Calculated properties

With a learned potential, on slabs that it relaxed and DFT didn't, we obtain for lithiated spinel LiVO2 (face: (3 1 0)) a Wulff-averaged surface energy from slabs optimized by a machine learning interatomic potential without DFT relaxation of 1.22 J/m², a percentage area of the dominant form in the equilibrium habit, from slabs optimised with a machine-learned interatomic potential and not DFT of 98 %, a flatness of the Wulff polyhedron based on surface slabs relaxed only with a machine-learned force field of 1, an elongation of the Wulff polyhedron based on surface slabs relaxed by a machine-learned force field instead of DFT of 1, a sphericity of the equilibrium crystal shape from slabs relaxed with a machine-learning potential rather than DFT of 0.81 and an A({310})/A_total in the Wulff construction (slabs relaxed by MLIP only, not DFT) of 0.00 %.
With a learned potential, on slabs that it relaxed and DFT didn't, we obtain for KNa3Pd10P20 [P-1] a Wulff-averaged surface energy from slabs optimized by a machine learning interatomic potential without DFT relaxation of 1.34 J/m², a percentage area of the dominant form in the equilibrium habit, from slabs optimised with a machine-learned interatomic potential and not DFT of 27 %, a flatness of the Wulff polyhedron based on surface slabs relaxed only with a machine-learned force field of 1.26, an elongation of the Wulff polyhedron based on surface slabs relaxed by a machine-learned force field instead of DFT of 1.09 and a sphericity of the equilibrium crystal shape from slabs relaxed with a machine-learning potential rather than DFT of 0.92.
With a learned potential, on slabs that it relaxed and DFT didn't, we obtain for Hf2MnHg2 [I4/mmm] a Wulff-averaged surface energy from slabs optimized by a machine learning interatomic potential without DFT relaxation of 1.36 J/m², a percentage area of the dominant form in the equilibrium habit, from slabs optimised with a machine-learned interatomic potential and not DFT of 34 %, a flatness of the Wulff polyhedron based on surface slabs relaxed only with a machine-learned force field of 1.57, an elongation of the Wulff polyhedron based on surface slabs relaxed by a machine-learned force field instead of DFT of 1 and a sphericity of the equilibrium crystal shape from slabs relaxed with a machine-learning potential rather than DFT of 0.91.
With a learned potential, on slabs that it relaxed and DFT didn't, we obtain for K2Ni4CuSn3 [I4/mmm] a Wulff-averaged surface energy from slabs optimized by a machine learning interatomic potential without DFT relaxation of 0.35 J/m², a percentage area of the dominant form in the equilibrium habit, from slabs optimised with a machine-learned interatomic potential and not DFT of 69 %, a flatness of the Wulff polyhedron based on surface slabs relaxed only with a machine-learned force field of 4.24, an elongation of the Wulff polyhedron based on surface slabs relaxed by a machine-learned force field instead of DFT of 1 and a sphericity of the equilibrium crystal shape from slabs relaxed with a machine-learning potential rather than DFT of 0.66.
With a learned potential, on slabs that it relaxed and DFT didn't, we obtain for ErSi [Cmcm] a Wulff-averaged surface energy from slabs optimized by a machine learning interatomic potential without DFT relaxation of 1.43 J/m², a percentage area of the dominant form in the equilibrium habit, from slabs optimised with a machine-learned interatomic potential and not DFT of 54 %, a flatness of the Wulff polyhedron based on surface slabs relaxed only with a machine-learned force field of 1.05, an elongation of the Wulff polyhedron based on surface slabs relaxed by a machine-learned force field instead of DFT of 1.11 and a sphericity of the equilibrium crystal shape from slabs relaxed with a machine-learning potential rather than DFT of 0.92.
With a learned potential, on slabs that it relaxed and DFT didn't, we obtain for NaLiPt4Al8 [R-3m] a Wulff-averaged surface energy from slabs optimized by a machine learning interatomic potential without DFT relaxation of 0.38 J/m², a percentage area of the dominant form in the equilibrium habit, from slabs optimised with a machine-learned interatomic potential and not DFT of 82 %, a flatness of the Wulff polyhedron based on surface slabs relaxed only with a machine-learned force field of 8.54, an elongation of the Wulff polyhedron based on surface slabs relaxed by a machine-learned force field instead of DFT of 1 and a sphericity of the equilibrium crystal shape from slabs relaxed with a machine-learning potential rather than DFT of 0.47.
With a learned potential, on slabs that it relaxed and DFT didn't, we obtain for ScZrMo4 [F-43m] a Wulff-averaged surface energy from slabs optimized by a machine learning interatomic potential without DFT relaxation of 2.89 J/m², a percentage area of the dominant form in the equilibrium habit, from slabs optimised with a machine-learned interatomic potential and not DFT of 48 %, a flatness of the Wulff polyhedron based on surface slabs relaxed only with a machine-learned force field of 1, an elongation of the Wulff polyhedron based on surface slabs relaxed by a machine-learned force field instead of DFT of 1 and a sphericity of the equilibrium crystal shape from slabs relaxed with a machine-learning potential rather than DFT of 0.99.
With a learned potential, on slabs that it relaxed and DFT didn't, we obtain for Pb2IrO4 [Pbam] a Wulff-averaged surface energy from slabs optimized by a machine learning interatomic potential without DFT relaxation of 0.69 J/m², a percentage area of the dominant form in the equilibrium habit, from slabs optimised with a machine-learned interatomic potential and not DFT of 58 %, a flatness of the Wulff polyhedron based on surface slabs relaxed only with a machine-learned force field of 1.11, an elongation of the Wulff polyhedron based on surface slabs relaxed by a machine-learned force field instead of DFT of 2.04 and a sphericity of the equilibrium crystal shape from slabs relaxed with a machine-learning potential rather than DFT of 0.86.